Simulation summary

| formula | space group | case | functional | remark | result |
|---|---|---|---|---|---|
| Nb2CAs MAX phase | P6_3/mmc, No. 194 | biaxially strained by +1.2% in the (0001) plane | PBEsol | - | electronic density of states near the Fermi level (within about 0.2 eV) 0.337 states/eV per atom; energy relative to the unstrained structure 3.739 meV atom⁻¹; half-trace of the in-plane stress tensor (compression negative) 3.836 GPa |
| tetranickel nitride | P-43m, No. 215 | biaxially strained by -1% in the (001) plane | LDA | - | electronic density of states near the Fermi level (within about 0.2 eV) 0.861 states/eV per atom; energy relative to the unstrained structure 0.164 meV atom⁻¹; half-trace of the in-plane stress tensor (compression negative) -0.366 GPa |
| Ru3W4Ta | P4/mmm, No. 123 | - | revTPSS | - | electronic density of states near the Fermi level (within about 0.2 eV) 0.876 states/eV per atom |
| WTaTe4 | - | 2D form, in-plane strain: +2%, biaxial | MS2 | - | electronic density of states near the Fermi level (within about 0.2 eV) 0.636 states/eV per atom; energy relative to the unstrained structure 7.433 meV atom⁻¹; mean normal membrane stress (tension positive) 1.610 N/m |
| SrCeNiO4 | I4mm | - | revTPSS | doubtful | electronic density of states near the Fermi level (within about 0.2 eV) 0.544 states/eV per atom; spin polarisation near the Fermi level 63.53 % |
| ruthenium | - | +1% biaxial (0001) strain at constant perpendicular cell length | r2SCAN | - | electronic density of states near the Fermi level (within about 0.2 eV) 0.749 states/eV per atom; average vF 7.110 10⁵ m/s |
| Sn2Cu2La | P4/nmm, No. 129 | uniaxially strained by +4.5% along [001] | PBEsol | doubtful: the k-mesh, or the interpolation on it, may be too coarse | electronic density of states near the Fermi level (within about 0.2 eV) 0.385 states/eV per atom |
| Zn2Sb2O5 | P-3m1, No. 164 | same cell size and shape as Cd2Sb2O5 | LDA | doubtful | electronic density of states near the Fermi level (within about 0.2 eV) 0.052 states/eV per atom |
| Co2NBr | P3m1 | - | PBE | doubtful | electronic density of states near the Fermi level (within about 0.2 eV) 0.877 states/eV per atom; average vF 1.771 10⁵ m/s; spin polarisation near the Fermi level -8.91 %; maximum spin magnetic moment on a single atom 1.636 Bohr magnetons |
| fcc tin | - | - | WC | - | electronic density of states near the Fermi level (within about 0.2 eV) 0.533 states/eV per atom; average vF 14.77 10⁵ m/s; relative total energy (P63/mmc phase taken as zero) -13.17 meV atom⁻¹ |
| MgGe2SnO5 | P3m1, No. 156 | - | rVV10 | - | electronic density of states near the Fermi level (within about 0.2 eV) 0.086 states/eV per atom |
| FeCoNi2 | Pmma | - | PBEsol | - | electronic density of states near the Fermi level (within about 0.2 eV) 0.713 states/eV per atom; spin polarisation near the Fermi level -56.00 %; maximum spin magnetic moment on a single atom 2.723 Bohr magnetons |
| Ge3C | P-4m2, No. 115 | - | LDA | - | electronic density of states near the Fermi level (within about 0.2 eV) 0.100 states/eV per atom; Hill-averaged shear modulus GH 68.39 GPa; isotropic Young's modulus in the Voigt–Reuss–Hill (VRH) scheme 170.2 GPa; stiffness matrix element C11 192.1 GPa; stiffness matrix element C12 62.52 GPa; stiffness matrix element C13 73.11 GPa |
| NiPdGe2 | Pmn2_1, No. 31 | uniaxially strained by +4.5% along [001] | PBEsol | - | electronic density of states near the Fermi level (within about 0.2 eV) 0.310 states/eV per atom; energy relative to the unstrained structure 9.004 meV atom⁻¹; tension-positive uniaxial stress 4.608 GPa |
| AlCu2Ag | F-43m, No. 216 | - | PBEsol | - | electronic density of states near the Fermi level (within about 0.2 eV) 0.265 states/eV per atom; average vF 12.37 10⁵ m/s |
| IrPdSi2 | P2_1/m, No. 11 | - | PBE | - | electronic density of states near the Fermi level (within about 0.2 eV) 0.242 states/eV per atom |
| ScNa3As2 | Cmmm, No. 65 | external pressure of 4 GPa | PW91 | - | electronic density of states near the Fermi level (within about 0.2 eV) 0.322 states/eV per atom |
| GaFeMo | I4mm, No. 107 | under uniaxial strain of +3.6% in the [001] direction, other dimensions fixed | r2SCAN | doubtful | electronic density of states near the Fermi level (within about 0.2 eV) 0.754 states/eV per atom; average vF 2.913 10⁵ m/s |
| CoPdOS | R3m, No. 160 | +2% biaxial (11-20) strain at constant perpendicular cell length | PBE | doubtful | electronic density of states near the Fermi level (within about 0.2 eV) 0.454 states/eV per atom |
| InCu | R-3m, No. 166 | external pressure of 20 GPa | PBEsol | - | electronic density of states near the Fermi level (within about 0.2 eV) 0.326 states/eV per atom; average vF 11.45 10⁵ m/s |
| Re2S3Te | P3m1, No. 156 | same cell size and shape as W2S3Te | vdW-DF-C09 | - | electronic density of states near the Fermi level (within about 0.2 eV) 0.809 states/eV per atom; maximum spin magnetic moment on a single atom 0.000 Bohr magnetons |
| SbVSe4 | - | 2D form | PBE | not the ground state | electronic density of states near the Fermi level (within about 0.2 eV) 0.662 states/eV per atom; spin polarisation near the Fermi level 37.71 % |
| Pb3Sr | Pm-3m, No. 221 | - | PBEsol | doubtful | electronic density of states near the Fermi level (within about 0.2 eV) 0.451 states/eV per atom; average vF 4.654 10⁵ m/s |
| B2 AuGd | - | external pressure of 4 GPa | r2SCAN | doubtful | electronic density of states near the Fermi level (within about 0.2 eV) 0.699 states/eV per atom; average vF 6.054 10⁵ m/s; spin polarisation near the Fermi level 7.03 % |
| GeSi2C2Sn | Cm | +1.5% biaxial strain in the (100) plane | LDA | - | electronic density of states near the Fermi level (within about 0.2 eV) 0.085 states/eV per atom; energy relative to the unstrained structure 6.108 meV atom⁻¹; half-trace of the in-plane stress tensor (compression negative) 4.398 GPa |
| CoCr3As4 | P2/m, No. 10 | - | revPBE | - | electronic density of states near the Fermi level (within about 0.2 eV) 0.689 states/eV per atom; spin polarisation near the Fermi level 0.88 %; maximum spin magnetic moment on a single atom 2.345 Bohr magnetons |
| V3Sb2Se3 | P-62m, No. 189 | - | PBE | - | electronic density of states near the Fermi level (within about 0.2 eV) 0.721 states/eV per atom; spin polarisation near the Fermi level 55.65 %; maximum spin magnetic moment on a single atom 1.265 Bohr magnetons |
| Bi2Sn2Ni3 | Cm, No. 8 | - | rSCAN | doubtful: the k-mesh, or the interpolation on it, may be too coarse | electronic density of states near the Fermi level (within about 0.2 eV) 0.406 states/eV per atom |
| Ni2GeSi | Pmm2 | +2% biaxial strain in the (001) plane | PBE | - | electronic density of states near the Fermi level (within about 0.2 eV) 0.313 states/eV per atom; average vF 5.697 10⁵ m/s |
| Ru3Ta | Pm-3m, No. 221 | uniaxially strained by +1.5% along [110] | vdW-DF-C09 | - | electronic density of states near the Fermi level (within about 0.2 eV) 1.110 states/eV per atom; average vF 4.842 10⁵ m/s |
| PbGeCSi | R3m, No. 160 | external pressure of 8 GPa | r2SCAN | - | electronic density of states near the Fermi level (within about 0.2 eV) 0.314 states/eV per atom; average vF 10.52 10⁵ m/s |
| In2TaScAs2 | F222, No. 22 | +2.25% biaxial (001) strain at constant perpendicular cell length | PBEsol | - | electronic density of states near the Fermi level (within about 0.2 eV) 0.505 states/eV per atom; energy relative to the unstrained structure 13.07 meV atom⁻¹; half-trace of the in-plane stress tensor (compression negative) 4.714 GPa |